Simulation summary

formula, symmetry, system, method, remark, result
non-polar orthorhombic (Pbcn) Hf0.5Zr0.5O2 with Zn on 3.12% of the cation sites and W on 3.12% of the cation sites, -, "stress-free, one quasi-random Hf15Zr15ZnWO64 cell", HSE06 on r2SCAN+rVV10 geometries, not checked against measurements, calculated band gap (counting any defect levels) 4.32 eV
P3̅m1 HfS2 with Re at 1.7×10²¹ cm⁻³ on 11.1% of Hf sites, -, "periodically doped bulk layered solid, neutral dopants, cell held at the pristine r2SCAN+rVV10 size and shape, no spin-orbit interaction", HSE06 on r2SCAN+rVV10 geometries, not checked against measurements, calculated band gap of the undoped host 1.851 eV
ferroelectric orthorhombic HfO2, -, "La_Hf-Zr_Hf, charge 0, spin 1/2, about C1 symmetry, nucleus: O with 1 O at 2.08 Å and 4 Hf at 2.19 to 2.32 Å, 2.08 Å from the atom with the most spin", r2SCAN on HSE06 geometries, "a lower, rearranged state exists; the electron may be partly the host's own", quadrupole coupling eQVzz/h of ¹⁷O -5.77 MHz; net spin on the atom (in its Voronoi cell) 0.372 electrons
c-BN, -, "C_N-Mg_B, charge 0, atom: Mg with 3 N at 1.83 Å and 1 C at 1.91 Å, part of the defect", PBEsol ΔSCF on r2SCAN geometries, "such values missed their lab check, which had only other elements; the frozen core may make Mg's shifts 10 to 20% too large; less sure, as charge may have moved towards the hole", core-level Mg 2p binding-energy shift (relative to Mg on B's site at charge -1) 1.46 eV
"BAs:Mg (F-43m, [Mg] = 1.1×10²¹ cm⁻³, 3.12% of the B sublattice)", -, "periodic neutral impurities, r2SCAN lattice of the undoped host, spin-orbit coupling neglected", HSE06 on r2SCAN geometries, not checked against measurements, Fermi level below the valence band edge (undoped host with as many holes in jellium) 0.392 eV
an extra C atom in amorphous Ti47N33O20, -, mean over cells, r2SCAN on a learned potential's geometries, an unconverged hop may be higher; the chain of hops may not join up in DFT; a learned potential made the glass, mean hop length along the easiest endless path 1.2 Å
zinc blende AlAs, -, "point defect O_i, charge state q = 0", PBEsol (partly with r2SCAN force constants) + T-matrix, "not checked against measurements; from a small supercell, whose images affect the defect strongly; rough, as an atom is too loosely held to be harmonic", "lowest resonant phonon-scattering frequency (sharp or broad, from the scattering phase shifts) 0.24 THz"
clean Ir(111) surface, -, "band of the O-H stretch of weakly hydrogen-bonded OH bonded to two Ir (one mode per cell) at the reacting site after the step H2O → OH* + H* (H2O dissociates at a bond to H), slab model with a cell area of 1.0 nm²", DFT (PBEsol), the product may have lower forms, mean length of the stretching bonds 0.988 Å
thermal atomic layer deposition of IrSi from cyclopentadienyliridium dicarbonyl and then SiH2I2 on the silicon-terminated IrSi(011) surface (lattice parameters b < a < c), -, "doses: 10 Pa for 2 s then 100 Pa for 10 s, with 5 s purges", a mean-field microkinetic model on rev-vdW-DF2 (worse than guessing on published processes), "this model missed its lab check; growth from the precursor alone may be false; the precursor already loosens a ligand as it lands; the model has no sink for the precursor's carbon, so any that stays limits growth; some by-products' volatility is assumed; no growth of IrSi; that may be false, as this functional puts deposition too far uphill", net Ir growth per cycle (200 °C) 0.00 atoms/nm²; net Si growth per cycle (200 °C) 0.0081 atoms/nm²
cubic diamond (C), -, "Ge_C-Mg_C, charge -1, spin 1/2, about Cs symmetry, nucleus: C with 4 C at 1.52 to 1.55 Å, 4.27 Å from the atom with the most spin", HSE06 hybrid DFT, -, isotropic ¹³C hyperfine coupling a 20.0 MHz; axial ¹³C hyperfine coupling b (A∥ = a + 2b) 1.21 MHz; net spin on the atom (in its Voronoi cell) 0.013 electrons; net s spin on the atom (in its PAW sphere) 0.003 electrons; net p spin on the atom (in its PAW sphere) 0.005 electrons
4H-SiC, -, "S_C-N_i, 4H polytype, charge 0, spin 1/2, on the hexagonal site of C, about C1 symmetry, nucleus: S with 1 N at 1.59 Å and 3 Si at 2.07 to 2.37 Å, part of the defect, 2.14 Å from the atom with the most spin", DD-PBE0 on HSE06 geometries, this charge is never the stable one; the isotropic part lacks core polarization, isotropic ³³S hyperfine coupling a 34.3 MHz; axial ³³S hyperfine coupling b (A∥ = a + 2b) 2.11 MHz
"loss of the cyclic C(CHCH3)CHCHCHCH ligand from adsorbed Mo(cyclo-C(CHCH3)CHCHCHCH) to the Mo(110) surface, leaving Mo*", -, -, harmonic transition-state theory on rev-vdW-DF2, "this method missed its lab check on barriers; an adsorbate's ring lies on the surface, and has nearly left its metal", log10 of the forward rate constant in s⁻¹ (200 °C) 11.1; log10 of the forward rate constant in s⁻¹ (300 °C) 11.5; log10 of the forward rate constant in s⁻¹ (400 °C) 11.7
low-cristobalite SiO2(101) (single-silanol coverage: 4.9 nm⁻²), -, "gain peak (mostly the O-H stretch of hydrogen-bonded OH bonded to Si) in the infrared difference spectrum (after less before, reacting groups only, field normal to the surface, 20 cm-1 line width) of the step O-HfCl3* + MeNH2 → O-HfCl2(NHMe)* + HCl (earlier: HfCl4 binds at O-H and loses Cl as HCl), slab model with a cell area of 1.6 nm²", r2SCAN+rVV10, such values missed their lab check in r2SCAN+rVV10; the product may have lower forms, harmonic wavenumber 3091 cm-1
gas-phase protonolysis MoOCl3 + (CH3)3CNH2 → MoO((CH3)3CNH)Cl2 + HCl, -, -, transition-state theory with Eckart tunneling on r2SCAN-D4//ωB97X-D3(BJ), the same calculation in ωB97M-V missed its lab check on rates; the pair may be trapped as a complex, "log10 of the rate constant in cm³ molecule⁻¹ s⁻¹ (100 °C, high-pressure limit) -18.4; log10 of the rate constant in cm³ molecule⁻¹ s⁻¹ (200 °C, high-pressure limit) -17.9; log10 of the rate constant in cm³ molecule⁻¹ s⁻¹ (300 °C, high-pressure limit) -17.5; log10 of the rate constant in cm³ molecule⁻¹ s⁻¹ (400 °C, high-pressure limit) -17.2"
Pt1 Si1, Pnma, "freestanding 1.45 nm (010) film, at 300 K, for charge transport in the [001] direction in a slab of 8 atomic planes", r2SCAN meta-GGA, not checked against measurements, ballistic conductance per width (Fermi level shifted by -0.2 eV) 5.35 G₀/nm; ballistic conductance per width (Fermi level shifted by -0.1 eV) 5.88 G₀/nm; ballistic conductance per width (Fermi level shifted by +0.1 eV) 6.00 G₀/nm; ballistic conductance per width (Fermi level shifted by +0.2 eV) 5.93 G₀/nm
"bare θ-TaN(0001), ending in Ta", -, "surface Ta atom (bonded to 3 N, and to O and 2 C of the adsorbate; 0.1 Å above the adsorbate-free surface's top heavy atom) beside reacted Mo(CO)6 (split into C5MoO5 (on Ta) and CO (on Ta)), coverage 1.12 × 10¹⁴ cm⁻²", r2SCAN ΔSCF on r2SCAN+rVV10 geometries, "its lab check passed, but had no case like this; the surface is metastable, as it has a lower form; its calibration, in a metal, may not carry over; other products may be lower", "core-level Ta 4f7/2 binding energy (from the Fermi level, calibrated to one measured line) 23.55 eV"
Sb2 Te3, -, "Te recoil, tetradymite structure, primary knock-on with 3 Sb bonds, 140 atoms at 0 K, r2SCAN+rVV10 cell, initial momentum along [0.68 -1 0.32 0.05], 28° from the nearest bonded neighbour, 1.2 Å impact parameter on the Te atom 4.1 Å ahead, recoil energy 18.8 eV, single run", r2SCAN molecular dynamics, -, distance of the struck atom from its site (at 7.22 fs) 0.38 Å; distance of the struck atom from its site (at 11.5 fs) 0.61 Å; distance of the struck atom from its site (at 15.88 fs) 0.83 Å; distance of the struck atom from its site (at 22.91 fs) 1.16 Å; distance of the struck atom from its site (at 37.41 fs) 1.68 Å; distance of the struck atom from its site (at 54.47 fs) 2.13 Å
C1 Mo2, Pbcn, "vacancy-assisted In migration, substituting for Mo, with an Mo vacancy partner, cell setting a < c < b", RPBE on r2SCAN geometries, not checked against measurements, solute-vacancy binding energy (positive if they attract) 0.67 eV
lithium-doped tetragonal HfO2 (space group P42/nmc) with Li on 6.25% of its cation sites and compensating vacancies on 4.69% of its O sites, -, "σ = 0, single SQS configuration, Hf30Li2O61", DFT (PBEsol), "the same calculation in r2SCAN+rVV10 missed its lab check; the tetragonal cell is distorted, and is tetragonal only on average", mean static permittivity (at fixed strain) 28.6; lowest principal static permittivity (at fixed strain) 23.8; middle principal static permittivity (at fixed strain) 28.0; highest principal static permittivity (at fixed strain) 34.0
"In-Ga-Zn oxide (amorphous, 2:1:3 metal atomic ratio)", -, "O atom (bonded to 1 In, 1 Ga and 2 Zn; 3.76 Å from the defect) at interstitial H (charge +1; as a hydroxyl; nearest metals In at 2.5 Å, In at 2.6 Å, Ga at 2.6 Å, Zn at 2.7 Å and In at 2.7 Å)", r2SCAN meta-GGA, "not checked against measurements; a learned potential made the glass; without the cell's charged background, about 0.2 eV higher per unit of positive charge; with the core hole its sign may differ", initial-state O 1s binding-energy shift (relative to its element's mean in the defect-free film) 0.61 eV; initial-state O 1s binding-energy shift (relative to the same atom without the defect) 0.11 eV
"thermal ALD of TiSi2 on Si-terminated C49-TiSi2(021) (axes a < c < b) from Ti(CH3)2Cp2, then SiH2Cl2", -, "doses: 10 Pa for 2 s then 100 Pa for 10 s, with 5 s purges", a mean-field microkinetic model on RPBE//rev-vdW-DF2 (worse than guessing on published processes), "this model missed its lab check; the model has no sink for the precursor's carbon, so any that stays limits growth; some by-products' volatility is assumed; no growth of TiSi2; that may be false, as this functional puts deposition too far uphill", net Si growth per cycle (400 °C) 0.00 atoms/nm²; net Ti growth per cycle (400 °C) 0.00 atoms/nm²
amorphous In-Ga oxide (In:Ga = 1:1), -, "O atom (bonded to 3 In and 1 Ga; 3.95 Å from the defect) at interstitial H (charge +1; as a hydroxyl; nearest metals Ga at 2.5 Å, In at 2.6 Å, Ga at 2.6 Å, Ga at 2.7 Å and In at 2.8 Å)", r2SCAN meta-GGA, such values missed their lab check; a learned potential made the glass; includes a lasting rearrangement of the glass, quadrupole coupling C_Q of ¹⁷O -2.27 MHz; field-gradient asymmetry η 0.82
beta-Ga2O3, C2/m, "W on Ga's site, charge +1, spin 1, on the Ga site with 6 O at a mean 2.00 Å, about C1 symmetry, nucleus: W with 6 O at 1.95 to 2.11 Å, part of the defect and with the most spin", DD-PBE0 on HSE06 geometries, "transition-metal guests' couplings missed their lab check; the orbital term is left out, and may be large; the isotropic part lacks core polarization", axial ¹⁸³W hyperfine coupling b (A∥ = a + 2b) 17.2 MHz
"P42/nmc Hf0.5Zr0.5O2 containing 6.25 cation% La, 6.25 cation% Y and compensating vacancies on 3.12% of O sites", -, "σ = 0, single SQS configuration, Hf14Zr14La2Y2O62", DFT (PBEsol), not checked against measurements, mean optical permittivity 5.26